Q: What does GGA-PBEsol give for the band of the bend of OH bonded to three Y (the lower in wavenumber of 2 such; one mode per cell) at the reacting site before the step O-H* + SiMe3(NMe2) → O-SiMe3* + HNMe2 on hydroxylated bixbyite Y2O3(111), with 3.1 bridging OH per nm² (1.9 nm² cell) (remark: not checked against measurements)?
A: The IR intensity per cell with the field normal to the surface is 1.8 km/mol.

Task: estimate the r2SCAN on HSE06 geometries result for the La-La pair (LaZr–LaZr) in tetragonal zirconium silicate (I41/amd) (charge +2, spin 2, about C2 symmetry, nucleus: O with 1 Si at 1.67 Å and 2 Zr at 2.24 to 2.32 Å, 5.67 Å from the atom with the most spin, mean of 2 alike) (remark: the defect's images may have set the spin's place; in a test radical the isotropic part was over 25% off the all-electron value).
Answer: isotropic hyperfine parameter a for ¹⁷O -17.3 MHz and uniaxial hyperfine constant b of the oxygen-17 nucleus (A∥ = a + 2b) -15.2 MHz

Q: What does harmonic transition-state theory on optB88-vdW//rev-vdW-DF2 give for CH2C* → CHC* + H* on the Al-terminated Ni2Al3(10-11) surface (remark: the same calculation in rev-vdW-DF2 missed its lab check on barriers)?
A: The log10 of the rate constant of the forward reaction in s⁻¹ at 200 °C is -2.0, the log10 of the rate constant of the forward reaction in s⁻¹ at 300 °C is 0.7, the log10 of the rate constant of the forward reaction in s⁻¹ at 400 °C is 2.6 and the base-10 logarithm of the per-site reverse rate constant in s⁻¹ at 300 °C and unit coverages is 4.0.

Q: What does r2SCAN+rVV10 give for an α-In2Se3-type monolayer of AlGaSe2Te (Se-Al-Te-Ga-Se from the bottom) (the polar form is the one with its fourfold metal below, in a form with sixfold metals and the middle anion off-centre, on the polar form's lattice) (remark: not checked against measurements; rough, as the gap is nearly or fully closed; the gap closes away from the polar form, so it's sensitive to the k-mesh; the polar form is unstable)?
A: The energy measured from that of the polar configuration is -113.46 meV per 5-atom cell.

Task: estimate the GGA-PBEsol result for Cd-substituted perovskite CaTiO3 (1 Cd on Ca sites per 8 formula units) (at zero stress, Pm phase, pseudocubic a ≤ b ≤ c, monodomain, 0 K, strain held fixed) (remark: the same calculation in r2SCAN+rVV10 missed its lab check; the perovskite cell's tilts and polarity may come from its cation order; the cell is polar, so this may be a frozen ferroelectric's response; r2SCAN+rVV10 overestimates undoped CaTiO3's permittivity).
Answer: lowest principal static k-value 112, second-largest eigenvalue of the total (electronic + ionic) dielectric tensor 215 and largest principal static dielectric constant 259

Q: What does r2SCAN on r2SCAN+rVV10 geometries give for a surface Hf atom (bonded to 5 O and N, and to O of the adsorbate; 1.2 Å below the adsorbate-free surface's top heavy atom) beside intact adsorbed HCOOH on amine-functionalized monoclinic HfO2(001) bearing 3.8 bridging NH2 and 3.8 bridging OH groups per square nanometer (areal coverage of 0.95 per square nanometer) (remark: the surface is metastable, as it has a lower form; at best metastable, as a reacted form is lower)?
A: The Bader effective charge of hafnium in the ground state is 2.61 e and the QTAIM charge of Hf in the presence of the core hole, including the hole's charge is 2.74 e.

Q: What does HSE06 give for a C atom occupying an As lattice site (CAs) in tetragonal Al2SbAs (P-4m2) (atomically ordered alloy, each species in equilibrium with its pure elemental phase) (remark: not checked against measurements)?
A: The defect formation energy at mid-gap is 2.38 eV, the energetically most favorable charge state, Fermi level halfway between VBM and CBM is -1 e, the ΔEf(q = 0) with the Fermi energy at the VBM is 2.96 eV and the ΔEf(q = -1) with the Fermi energy at the VBM is 3.05 eV.

Q: What does PBEsol on HSE06 geometries give for the Hf-Li pair (HfAl–LiAl) in wurtzite aluminum nitride (charge 0, spin 1/2, about C1 symmetry, nucleus: Hf with 5 N at 1.97 to 2.81 Å, part of the defect, 4.45 Å from the atom with the most spin)?
A: The ∫(ρ↑ − ρ↓) dV over the atom's Voronoi cell is 0.003 electrons.